Simulation summary

Q: What does B2GP-PLYP-D3(BJ)//ωB97X-D3(BJ) give for gaseous Cu(acac)(N2) (name: (acetylacetonato)(dinitrogen)copper) (remark: not checked against measurements)?
A: The vertical ionization energy is 8.30 eV and the adiabatic ionization energy is 7.93 eV.

Q: What does PBEsol with a finer k-mesh on r²SCAN+rVV10 geometries give for a Pca21 Hf0.5Zr0.5O2(001) capacitor with VO2-terminated SrVO3(001) electrodes under short-circuit boundary conditions (8 cation planes thick, ordered alloy, cubic perovskite SrVO3 strained to fit the film, abrupt single-domain model, polarization counted from cubic fluorite) (remark: the same calculation in r2SCAN+rVV10 missed its lab check; the electrode is strained by up to 6.8%; an electrode reconstructed; sensitive to spin; includes any change in the interface's bonding)?
A: The change in the electron barrier on polarization switching (pointing away from the electrode minus toward it) is -0.07 eV.

Task: estimate the PBEsol on rescaled r²SCAN geometries result for a suspended 2.16 nm diameter [100]-oriented nanowire of scandium trialuminide (Al3Sc) (Pm-3m, No. 221) (88 atoms per unit cell, composition Al66Sc22) (remark: this method missed its lab check on elements' work functions).
Answer: work function 3.92 eV

Task: estimate the ωB97X-D3(BJ) result for gaseous BHF2⁺ (doublet, much stretched, cation of: difluoroborane) (remark: DFT may falsely share the charge between the ion's pieces).
Answer: zero-point energy 0.333 eV

Q: What does rev-vdW-DF2 give for the reaction Ir(cyclo[C(CHCH3)CHCHCHCH])* → Ir* + cyclo[C(CHCH3)CHCHCHCH]* on Si-terminated IrSi(011) (axes b < a < c) (remark: this method missed its lab check; the saddle is mainly another motion than the bond's breaking)?
A: The activation barrier from the adsorbed reactant is 1.75 eV.

Q: What does rev-vdW-DF2 give for PtF adsorbed at the (011) face of PtSi with Si termination (axis convention b < a < c) (remark: some starts fell apart, so it may be short-lived)?
A: The shortest bond from adsorbate Pt to surface Si is 2.29 Å, the shortest bond from adsorbate Pt to surface Pt is 2.83 Å and the Pt-F bond length within the adsorbate is 1.94 Å.

Task: estimate the ωB97M-V//ωB97X-D3(BJ) result for the gas-phase dissociation Cu(CNMe)⁻ (in loosely held pieces) → Cu + CNMe⁻ (as loosely held pieces) (CNMe: methyl isocyanide) (remark: not checked against measurements).
Answer: dissociation energy at 0 K 1.78 eV

Task: estimate the HSE06 result for a C_i center in baddeleyite (zirconia).
Answer: distance from the C atom to its nearest neighbour, O (charge +4) 1.28 Å, distance from the C atom to its nearest neighbour, O (charge +2) 1.31 Å and distance from the C atom to its nearest neighbour, O (charge 0) 1.46 Å

Q: What does HSE06 ΔSCF on r²SCAN+rVV10 geometries give for an N atom (in C12H31N4W; bonded to H, 2 C and W; donating an H bond to O) of reacted W(NtBu)2(NMe2)2 (turned into C12H31N4W (with H from the slab, on O)) on amorphous Al2O3 with 7.2 OH per nm² (coverage 0.45 per nm²) (remark: its lab check passed, but had no case like this; one small patch, and a learned potential made the glass; the surface is metastable, as it has a lower form; other products may be lower)?
A: The core-level N 1s binding energy (from the vacuum level of the adsorbate-free surface, calibrated to one measured line) is 405.30 eV.

Task: estimate the rev-vdW-DF2 result for the band of the Si-Cl stretch of Cl bonded to Si (2 modes per cell) at the reacting site after the step SiH2Cl2(g) → SiH2Cl* + Cl* (at the two atoms of one dimer (bare Si and bare Ge)) on otherwise hydrogen-saturated 2×1 silicon (001) surface (slab model with a cell area of 2.4 nm²) (remark: the product may have lower forms).
Answer: harmonic wavenumber (intensity-weighted mean) 520 cm-1

Task: estimate the B2GP-PLYP-D3(BJ)//ωB97X-D3(BJ) result for the unimolecular gas-phase decomposition of W(CO)3(N2) to W(CO)2(N2) + CO (remark: not checked against measurements).
Answer: bond dissociation energy at 0 K 2.54 eV

Q: What does CCSD(T)//ωB97X-D3(BJ) give for gaseous AsH2(OMe) (name: methoxyarsine) (remark: not checked against measurements)?
A: The vertical ionization energy is 10.28 eV and the adiabatic ionization energy is 9.20 eV.

Task: estimate the scalar-relativistic LDA result for an isolated Zr⁰–Pb⁰ atom pair (lowest state identified, atoms colliding head-on, vs. initial relative kinetic energy) (remark: not checked against measurements).
Answer: distance of closest approach (at 300 eV) 0.988 Å, distance of closest approach (at 1000 eV) 0.739 Å and distance of closest approach (at 3000 eV) 0.537 Å

Task: estimate the r²SCAN with semicore states result for an O atom (bonded to 2 Ga and 1 Zn at 1.87 to 1.96 Å) in amorphous InGaZnO4 with a low mass density of 5.24 g cm⁻³ (non-defective cell, melt-quench realization 2) (remark: such values missed their lab check; a learned potential made the glass).
Answer: quadrupole coupling C_Q of ¹⁷O 4.56 MHz

Q: What does HSE06 give for polar orthorhombic (Pca21) Hf0.5Zr0.5O2 with Ge on 6.25% of the cation sites and uncompensated vacancies on 3.12% of the O sites (stress-free, one quasi-random Hf15Zr15Ge2O62 cell) (remark: not checked against measurements)?
A: The lattice constant a is 5.277 Å, the lattice constant b is 5.037 Å and the lattice constant c is 5.102 Å.

Q: What does r²SCAN+rVV10//rev-vdW-DF2 give for CH3NHC on the Si-terminated (111) surface of CoSi2 (remark: the same calculation in rev-vdW-DF2 missed its lab check)?
A: The formation energy (against CH4(g), NH3(g) and H2(g)) is 2.45 eV.